First-principles data

r2SCAN+rVV10 run on α-cristobalite SiO2(101) with 4.9 single silanols per nm², etch step (*O)SiF2(CH3) + HF(g) + NH3(g) → *OH + NH3(g) + SiF3(CH3)(g) (HF breaking the last Si-O back bond, with NH3 as the proton's relay), 1.63 nm² cell finished: ΔE_ZPE (separated reactants → separated products) = 0.05 eV
rev-vdW-DF2//r2SCAN+rVV10 run on NF3 adsorbed on aminated monoclinic HfO2(001), with 3.8 bridging NH2 and 3.8 bridging OH per nm², coverage 0.95 per nm², intact (remark: not checked against measurements; the surface is metastable, as it has a lower form; at best metastable, as a reacted form is lower in r2SCAN+rVV10) finished: binding energy to the surface (negative if bound) = -0.22 eV
r2SCAN on HSE06 geometries run on alpha-aluminum oxide (space group R-3c), Y at the Al position complexed with Y at the Al position, charge -1, spin 1/2, about C1 symmetry, nucleus: O with 3 Al at 1.79 to 1.97 Å and 1 Y at 2.11 Å, 3.25 Å from the atom with the most spin (remark: the sign means little, as η is near 1) finished: ¹⁷O C_Q = -3.06 MHz
HSE06 run on silicon-I, S on a lattice site complexed with a Ni interstitial, charge +1, spin 1/2, about C1 symmetry, nucleus: Ni with 1 S at 2.22 Å and 5 Si at 2.28 to 2.57 Å, part of the defect and with the most spin (remark: transition-metal guests' couplings missed their lab check; the orbital term is left out, and may be large) finished: b(⁶¹Ni) (A∥ = a_iso + 2b) = 21.3 MHz